## amorphous HfO2 surface bearing 6.7 OH groups per nm², reaction O-H* + LaCp3 → O-La(C5H5)2* + CpH (LaCp3 = tris(cyclopentadienyl)lanthanum) at a full inhibitor layer of butanethiol (bound by BuSH + OH* → C4H9S* + H2O; 3.3 per nm²), less one molecule per cell,, simulation cell cross-section 1.19 nm²
optB88-vdW//r²SCAN+rVV10 results
remark: not checked against measurements; one patch of a glass that a learned potential made
transition-state energy relative to the separated reactants: -0.99 eV
activation barrier from the adsorbed state: 0.70 eV
transition-state energy difference between the inhibited and uninhibited surfaces (inhibited − uninhibited, each at its best site): 0.32 eV
energy of the adsorbed products relative to the separated reactants: -1.37 eV
ΔE, separated reactants → separated products: -0.52 eV